Formula, Space group, Theory, Result
Rb5GaAs2, R-3m, r2SCAN+rVV10, "band centre from the Fermi level (filled shells, As 4s) -10.87 eV; electrons per atom (filled shells, As 4p) 4.2; band centre from the Fermi level (filled shells, As 4p) -2.69 eV"
K5AuO2I2, Pbam, r2SCAN with spin–orbit coupling, r2SCAN gap with the coupling 2.52 eV
Ca3Pt4Si4, Immm, r2SCAN meta-GGA, mean Bader charge (Ca) 1.45 e; mean Bader charge (Pt) -1.94 e; mean Bader charge (Si) 0.85 e
RbZnBr3, Cmc21, r2SCAN+rVV10, hole mass (along a) 0.83 m_e; hole mass (along b) 9.9 m_e; hole mass (along c) 9.9 m_e